Relaxed structures from a DFT study of the reaction Ru(PhEt)(chd)* → Ru(cyclo[CH2CHCHCHCHCH])(PhEt)* + H* on Ru(10-15) precovered with 5.9 O per nm²

They can include metastable forms and reference structures, such as a clean host or a free molecule. Learned potentials proposed many of the starting structures, and made any amorphous part.

A slab (O10Ru100), relaxed in rev-vdW-DF2 with the first 50 atoms held:
110
Lattice="14.2115 0 0 -6.4626 11.9131 0 0 0 25" pbc="T T F"
Ru 7.378 0.919 6
Ru 6.086 3.301 6
Ru 4.793 5.684 6
Ru 3.501 8.067 6
Ru 2.208 10.449 6
Ru 0.273 0.148 6.134
Ru -1.02 2.53 6.134
Ru -2.312 4.913 6.134
Ru -3.605 7.296 6.134
Ru -4.897 9.678 6.134
Ru 4.793 1.058 6.803
Ru 3.501 3.441 6.803
Ru 2.208 5.824 6.803
Ru 0.916 8.206 6.803
Ru -0.377 10.589 6.803
Ru 11.899 0.287 6.937
Ru 10.607 2.67 6.937
Ru 9.314 5.053 6.937
Ru 8.022 7.435 6.937
Ru 6.729 9.818 6.937
Ru 2.208 1.198 7.607
Ru 0.916 3.581 7.607
Ru -0.377 5.963 7.607
Ru -1.669 8.346 7.607
Ru -2.962 10.729 7.607
Ru 9.314 0.427 7.741
Ru 8.022 2.81 7.741
Ru 6.729 5.192 7.741
Ru 5.437 7.575 7.741
Ru 4.144 9.957 7.741
Ru -0.377 1.338 8.411
Ru -1.669 3.72 8.411
Ru -2.962 6.103 8.411
Ru -4.254 8.485 8.411
Ru -5.547 10.868 8.411
Ru 6.729 0.567 8.544
Ru 5.437 2.949 8.544
Ru 4.144 5.332 8.544
Ru 2.852 7.714 8.544
Ru 1.559 10.097 8.544
Ru 11.25 1.477 9.214
Ru 9.957 3.86 9.214
Ru 8.665 6.242 9.214
Ru 7.372 8.625 9.214
Ru 6.08 11.008 9.214
Ru 4.144 0.706 9.348
Ru 2.852 3.089 9.348
Ru 1.559 5.471 9.348
Ru 0.267 7.854 9.348
Ru -1.026 10.237 9.348
Ru 8.673 1.62 10.001
Ru 7.375 4 10.009
Ru 6.085 6.379 10.009
Ru 4.796 8.777 10.03
Ru 3.509 11.154 10.034
Ru 1.547 0.837 10.095
Ru 0.266 3.239 10.138
Ru -1.002 5.602 10.146
Ru -2.333 7.998 10.101
Ru -3.606 10.371 10.144
Ru 6.062 1.752 10.774
Ru 4.773 4.126 10.772
Ru 3.496 6.506 10.8
Ru 2.163 8.892 10.835
Ru 0.889 11.296 10.806
Ru 11.867 3.361 10.904
Ru 10.59 5.74 10.927
Ru 9.297 8.123 10.922
Ru 7.993 10.476 10.928
Ru 13.149 0.99 10.953
Ru 0.92 6.653 11.598
Ru 3.516 1.899 11.661
Ru 9.299 3.551 11.723
Ru 2.164 4.299 11.662
Ru 8.034 5.869 11.707
Ru -0.356 9.051 11.65
Ru -1.659 11.433 11.653
Ru 10.634 1.186 11.803
Ru 6.741 8.254 11.788
Ru 5.46 10.674 11.84
Ru 0.929 1.996 12.333
Ru 6.694 3.631 12.45
Ru -0.413 4.406 12.401
Ru -1.725 6.74 12.356
Ru -3.132 9.233 12.422
Ru -4.288 11.541 12.365
Ru 7.989 1.257 12.562
Ru 5.385 6.027 12.562
Ru 4.194 8.493 12.587
Ru 2.94 10.791 12.587
Ru 11.213 4.622 13.132
Ru 9.916 6.887 13.095
Ru 5.584 1.424 13.237
Ru 12.679 2.113 13.232
Ru 4.223 3.903 13.231
Ru 8.674 9.438 13.182
Ru 2.878 6.114 13.318
O -1.509 8.459 13.254
Ru 0.286 11.022 13.321
Ru 7.363 11.748 13.303
O 2.542 1.344 13.371
Ru 1.624 8.554 13.405
O 9.621 0.716 13.507
O 5.836 7.67 13.53
O 4.565 10.188 13.594
O -1.422 3.989 14.092
O 1.97 7.057 14.598
O 0.64 9.753 14.589
O 7.903 10.276 14.599
O 13.04 0.973 14.664
